crystal & space group & case & theory & result \\
\hline
monoclinic SrCa$_5$Se$_6$ & C2/m, monoclinic & - & GGA-PBEsol & transverse wave speed c$_T$ in a polycrystalline solid 2.875 km/s; Debye characteristic temperature from elastic data 319.9 K \\
hexagonal La$_3$AuGa$_3$Ge$_2$ & P$\bar{6}$2m, hexagonal & - & N12 & average DOS within approximately ±0.2 eV of the Fermi level 0.532 states/eV per atom \\
tetragonal Mg$_3$Y$_2$Sc (110) surface & P4/mmm, tetragonal & 7.8 Å film & r²SCAN & WF 3.7 eV \\
orthorhombic CoNiB (010) surface & Fdd2, orthorhombic & 6.9 Å film & HSE06 & calculated E$_{gap}$ 0.0 eV \\